DFT (r2SCAN) gives iron-boron-phosphorus metallic glass (61 at.% Fe, 22 at.% B and 17 at.% P) (remark: a learned potential made the glass) a ρ of 6.683 g/cm^3, a mean coordination number of 11.2, an average bond length of 2.416 Å and a formation energy relative to the pure elements of -0.0876 eV atom⁻¹.
DFT (r2SCAN) gives a-Hf27.6Y6.9O65.5 (remark: a learned potential made the glass) a low-frequency dielectric constant of 18.5.
r2SCAN with HSE06's shift gives a-Ge4AsTe5 (remark: a learned potential made the glass; this method failed a lab check: Tauc gap, between like materials) a calculated Tauc band gap of 0.359 eV.
r2SCAN with HSE06's shift predicts that amorphous Y92Hf8 oxide (remark: a learned potential made the glass) has a calculated Tauc band gap of 5.29 eV and a refractive index n at λ = 633 nm of 2.002.
DFT (r2SCAN) gives cobalt-iron-boron metallic glass (65 at.% Co, 5 at.% Fe and 30 at.% B) (remark: a learned potential made the glass) a ρ of 8.024 g/cm^3, a mean coordination number of 12.0, an average bond length of 2.353 Å and a formation energy relative to the pure elements of -0.0186 eV atom⁻¹.
r2SCAN+rVV10 predicts that amorphous In61Al29Sn10 oxide (remark: a learned potential made the glass) has a ρ of 5.911 g/cm^3, a Young's modulus (Y) of 120 GPa, an average number of nearest neighbors per cation of 5.29, an average bond length of 2.057 Å and a formation energy relative to the pure elements of -2.19 eV atom⁻¹.
DFT (r2SCAN) predicts that amorphous germanium-arsenic-tellurium-selenium (19 at.% Ge, 34 at.% As, 27 at.% Te and 20 at.% Se) (remark: a learned potential made the glass) has a low-frequency dielectric constant of 15.1.
DFT (r2SCAN) predicts that a-In38Ga2O60 (remark: a learned potential made the glass) has a low-frequency dielectric constant of 15.6.
DFT (r2SCAN) gives amorphous Ge34As15Se51 (remark: a learned potential made the glass) a low-frequency dielectric constant of 12.7.
r2SCAN with HSE06's shift predicts that amorphous Sb28Ge22Si20Te30 (remark: a learned potential made the glass; this method failed a lab check: Tauc gap, between like materials) has a calculated Tauc band gap of 0.553 eV.
r2SCAN with HSE06's shift predicts that amorphous antimony-tellurium-sulfur (56 at.% Sb, 33 at.% Te and 11 at.% S) (remark: a learned potential made the glass; this method failed a lab check: Tauc gap, between like materials) has a calculated Tauc band gap of 0.539 eV.
r2SCAN with HSE06's shift gives a-B3C4N3 (3.587 g/cc) (remark: a learned potential made the glass; this method failed a lab check: refractive index) a refractive index n at λ = 633 nm of 2.367.
r2SCAN with HSE06's shift gives amorphous Sb20In6Te74 (remark: a learned potential made the glass) a refractive index n at λ = 1550 nm of 4.922.
r2SCAN with HSE06's shift predicts that a-Zr10.7Si5.7Te17O66.7 (remark: a learned potential made the glass) has a calculated Tauc band gap of 3.73 eV and a refractive index n at λ = 633 nm of 2.023.
r2SCAN+rVV10 gives amorphous Ge50Ti50 oxide (remark: a learned potential made the glass) a ρ of 3.866 g/cm^3, a Young's modulus (Y) of 69.3 GPa, an average number of nearest neighbors per cation of 4.69, an average bond length of 1.826 Å and a formation energy relative to the pure elements of -2.48 eV atom⁻¹.
r2SCAN with HSE06's shift predicts that amorphous arsenic-selenium (28 at.% As and 72 at.% Se) (remark: a learned potential made the glass) has a refractive index n at λ = 1550 nm of 2.763.